[transition-state theory on ωB97M-V//r2SCAN+rVV10] amorphous SiO2 with 4.1 OH per nm², carrying the product of O-H* + Mo(C6H6)2 → O-Mo(C6H6)(C6H6·H)*, H2 adsorbed, 1.45 nm² cell, gas at 10 Pa (remark: not checked against measurements; one patch of a glass that a learned potential made; the precursor's own reaction is doubtful; the slab has a lower form): log₁₀ of the equilibrium fractional surface coverage of the undissociated molecule at 250 °C, reactions excluded = -7.9